Calculated properties

Crystal & System & Method & Remark & Core-level Si 2p3/2 binding energy (from the vacuum level of the adsorbate-free surface, calibrated to one measured line) [eV] & Core-level Si 2p3/2 binding-energy shift (relative to the substrate's own line) [eV] \\
\hline
clean Si(100)-p(2×2) with buckled dimers & surface Si atom (bonded to 3 Si, and to Si of the adsorbate; 0.3 Å below the adsorbate-free surface's top heavy atom) beside reacted SiF4 (split into F3Si (on Si) and F (on Si)), coverage 0.85 per nm² & PBEsol ΔSCF on r²SCAN+rVV10 geometries & its lab check passed, but had no case like this; other products may be lower & 104.59 & 0.25 \\